Calculated properties

wurtzite AlN, magnesium–scandium complex (Mg_Al–Sc_Al), charge -1, atom: N with 2 Al at 1.83 Å, 1 Sc at 2.00 Å and 1 Mg at 2.04 Å, 2.0 Å from the defect
functional: r2SCAN
N Bader charge q (ground state): -2.20 e
change in N Bader charge relative to the perfect crystal: 0.20 e

fluorinated wurtzite ZnO(10-10) slab, 11.9 F per nm², N atom (bonded to 2 C and Si) of intact adsorbed SiMe2(NMe2)2, coverage 0.75 per nm²
functional: r2SCAN on r2SCAN+rVV10 geometries
remark: the surface is metastable, as it has a lower form; a bond of the surface opens
ground-state q_Bader(N): -1.52 e
q_Bader(N) with the core hole (hole charge included): -1.32 e
ΔN_Bader of the adsorbate (core-hole state minus ground state, overestimates charge transfer): 0.12